{"compound": "MoAs2", "space_group": "Fd-3m", "method": "PET-MAD-S 1.6 (machine-learned potential)", "remark": "without LO-TO splitting", "maximum zone-center phonon frequency (no LO-TO splitting) [cm⁻¹]": 336}
{"compound": "YTaN2O", "space_group": "Ima2", "method": "PBEsol", "remark": "without LO-TO splitting", "maximum zone-center phonon frequency (no LO-TO splitting) [cm⁻¹]": 911}
{"compound": "HfSeH2", "space_group": "R3m", "method": "BLYP", "remark": "without LO-TO splitting", "maximum zone-center phonon frequency (no LO-TO splitting) [cm⁻¹]": 1319}
{"compound": "PtZnSi4N4", "space_group": "P4_2/mcm", "method": "r2SCAN", "remark": "without LO-TO splitting", "maximum zone-center phonon frequency (no LO-TO splitting) [cm⁻¹]": 1339}
{"compound": "ZnZrO3", "space_group": "Pnma", "method": "SevenNet-0 (machine-learned potential)", "remark": "without LO-TO splitting", "maximum zone-center phonon frequency (no LO-TO splitting) [cm⁻¹]": 702}
{"compound": "MgHfAg4", "space_group": "Cmmm", "method": "HSE03", "remark": "without LO-TO splitting", "maximum zone-center phonon frequency (no LO-TO splitting) [cm⁻¹]": 225}
{"compound": "Ba3In2As3P", "space_group": "C2", "system": "at 4 GPa", "method": "PET-OMat-S (machine-learned potential)", "remark": "without LO-TO splitting", "maximum zone-center phonon frequency (no LO-TO splitting) [cm⁻¹]": 309}
{"compound": "intermetallic ScTiZr6Cu4", "space_group": "I4mm", "system": "+1.2% biaxial strain in the (001) plane", "method": "PBEsol", "remark": "without LO-TO splitting", "maximum zone-center phonon frequency (no LO-TO splitting) [cm⁻¹]": 248}
{"compound": "intermetallic ZrPtGa", "space_group": "P6_3/mmc", "system": "+0.75% uniaxial strain along [11-20]", "method": "PBEsol", "remark": "without LO-TO splitting", "maximum zone-center phonon frequency (no LO-TO splitting) [cm⁻¹]": 260}
{"compound": "GeSi4C4Sn", "space_group": "P3m1", "method": "HSE06", "remark": "without LO-TO splitting", "maximum zone-center phonon frequency (no LO-TO splitting) [cm⁻¹]": 881}
{"compound": "B19 TiPt", "space_group": "Pmma", "system": "+4.5% uniaxial strain along [001]", "method": "PET-OMat-S (machine-learned potential)", "remark": "without LO-TO splitting", "maximum zone-center phonon frequency (no LO-TO splitting) [cm⁻¹]": 243}
{"compound": "actinium indium fluoride AcInF6", "space_group": "R-3m", "system": "at 8 GPa", "method": "r2SCAN", "remark": "without LO-TO splitting", "maximum zone-center phonon frequency (no LO-TO splitting) [cm⁻¹]": 607}